Computed values

When an In atom (bonded to 5 O at 2.03 to 2.38 Å) in amorphous indium gallium zinc oxide with an atomic ratio of In:Ga:Zn = 3:1:1 (no defects, quench #1) is calculated with LAK on r2SCAN geometries (remark: such values missed their lab check, which had only other elements; a learned potential made the glass; the sign means little, as η is near 1), the quadrupole coupling C_Q of ¹¹⁵In is -108 MHz.

When an In atom (bonded to 6 O at 2.08 to 2.45 Å) in InGaZnO₄ (amorphous) (no defects, quench #3) is calculated with r²SCAN (remark: such values missed their lab check, which had only other elements; a learned potential made the glass), the quadrupole coupling C_Q of ¹¹⁵In is 236 MHz and the field-gradient asymmetry η is 0.35.